{"compound": "molybdenite (MoS2)", "space_group": "P6_3/mmc, No. 194", "system": "O_{i} center, chemical potentials referenced to the elemental phases", "method": "r²SCAN+rVV10 with HSE06 band edges", "remark": "a lower state may be missing; not checked against measurements", "formation energy with Fermi level in mid gap [eV]": -0.18, "most stable charge with Fermi level in mid gap [e]": 0.00}
{"compound": "alpha-GeTe", "space_group": "R3m", "system": "Ga on Ge's site, with the pure elements as reservoirs", "method": "HSE", "remark": "not checked against measurements", "formation energy with Fermi level in mid gap [eV]": -0.46, "most stable charge with Fermi level in mid gap [e]": -1, "formation energy with Fermi level at valence band top (charge -1) [eV]": -0.10}